| compound | symmetry | case | functional | bulk modulus [GPa] |
|---|---|---|---|---|
| Ba2CoO6Ru | Fm-3m | - | SevenNet-0 (machine-learned potential) | 103 |
| MoN2Ta3 | P-3m1 | P-3m1 atomic arrangement with 25% mixed pairs | DFT-PBEsol | 286 |
| Al2Ni3PdTa2 | P3m1 | - | EAM (force field) | 116 |
| AuCu2GaMg4 | R-3m | - | DFT-PBEsol | 74 |